crystal; symmetry; system; functional; remark; surface energy [J/m²]
orthorhombic Sc3Rh; Pnma; (010)-oriented surface, 12.6-Å-thick slab; PBEsol; -; 1.39
monoclinic BaCuBiTe3; P2_1/m; (010)-oriented surface, 8.8-Å-thick slab; WC; doubtful: it includes the strain energy of another functional's geometry; 0.42
orthorhombic Nb2B3; Cmcm; (001)-oriented surface, 7.8-Å-thick slab; HSE12s; doubtful: it includes the strain energy of another functional's geometry; 3.35
rhombohedral Fe3Ni; R-3m; (0001)-oriented surface, 4.8-Å-thick slab; r2SCAN+rVV10; -; 2.98
orthorhombic Zr2Zn3; Fdd2; (110)-oriented surface, 7.7-Å-thick slab; HSE06; doubtful: it includes the strain energy of another functional's geometry; 1.78
tetragonal Sc2MoGa5; I4mm; (100)-oriented surface, 9.2-Å-thick slab; PBEsol; -; 1.48
wolframite-type gallium niobate; -; (001)-oriented surface, 7.4-Å-thick slab; r2SCAN; -; 1.48
MoSi2-type Au2Al; -; (100)-oriented surface, 11.7-Å-thick slab; MACE-MPA-0 (machine-learned potential); -; 1.06